Simulation summary

SiOCH, modeled as methylated amorphous SiO2 with 2.8 Si-CH3 and 1.4 OH per nm², reaction O-H* + AlHMe2 → O-AlHMe* + CH4 (AlHMe2 = hydridodimethylaluminium), 1.45 nm² cell, gas at 10 Pa | transition-state theory on ωB97M-V//r²SCAN+rVV10 (remark: r2SCAN+rVV10 missed its lab check on sticking probabilities; one patch of a glass that a learned potential made; the slab may have a lower form; with estimated vibrations) | common logarithm of the net per-site reaction rate in s⁻¹ at 150 °C, competition from other reactions ignored: 4.2 | common logarithm of the net per-site reaction rate in s⁻¹ at 250 °C, competition from other reactions ignored: 3.5 | common logarithm of the net per-site reaction rate in s⁻¹ at 350 °C, competition from other reactions ignored: 2.8 | common logarithm of the net per-site reaction rate in s⁻¹ at 450 °C, competition from other reactions ignored: 2.3
pristine W(110), reaction HfCl4 → HfCl3* + Cl* at a full inhibitor layer of ethanol (bound by EtOH → C2H5O* + ½ H2; 6.7 per nm²), 1.48 nm² cell, gas at 10 Pa | transition-state theory on optB88-vdW//r²SCAN+rVV10 (remark: not checked against measurements; a product has no bond to the surface, and might desorb; from a constrained structure, not a true saddle; includes a rearrangement of the surface; the inhibitors move aside, over an unknown barrier; the top may be a constrained point on the way into the layer; with estimated vibrations) | common logarithm of the net per-site reaction rate in s⁻¹ at 150 °C, competition from other reactions ignored: -11.7 | common logarithm of the net per-site reaction rate in s⁻¹ at 250 °C, competition from other reactions ignored: -9.6 | common logarithm of the net per-site reaction rate in s⁻¹ at 350 °C, competition from other reactions ignored: -8.1
pristine Ru(0001), reaction Hf(MeCp)2Me(OMe) → Hf(MeCp)2(OMe)* + Me* (Hf(MeCp)2Me(OMe) = methoxo(methyl)bis(methylcyclopentadienyl)hafnium) at a full inhibitor layer of butanethiol (bound by BuSH → C4H9S* + ½ H2; 5.7 per nm²), less one molecule per cell,, 1.57 nm² cell, gas at 10 Pa | transition-state theory on r²SCAN+rVV10 (remark: not checked against measurements; a product has no bond to the surface, and might desorb; from a constrained structure, not a true saddle; the product can fall back, so it assumes a further step that takes 1 s; with estimated vibrations) | common logarithm of the net per-site reaction rate in s⁻¹ at 150 °C, competition from other reactions ignored: -24.0 | common logarithm of the net per-site reaction rate in s⁻¹ at 250 °C, competition from other reactions ignored: -20.7 | common logarithm of the net per-site reaction rate in s⁻¹ at 350 °C, competition from other reactions ignored: -20.0
clean (100)-oriented TiN surface, reaction MoO2Cl2 → MoO2Cl2* (between the inhibitors) at a full inhibitor layer of butyltrihydroxysilane (bound by Si(nBu)(OH)3 → SiC4H11O3* + ½ H2; 5.6 per nm²), less one molecule per cell,, 1.78 nm² cell, gas at 10 Pa | transition-state theory on r²SCAN+rVV10 (remark: not checked against measurements; from a constrained structure, not a true saddle; the product can fall back, so it assumes a further step that takes 1 s; the top may be a constrained point on the way into the layer; with estimated vibrations) | common logarithm of the net per-site reaction rate in s⁻¹ at 250 °C, competition from other reactions ignored: 2.8 | common logarithm of the net per-site reaction rate in s⁻¹ at 400 °C, competition from other reactions ignored: -1.0 | common logarithm of the net per-site reaction rate in s⁻¹ at 550 °C, competition from other reactions ignored: -3.3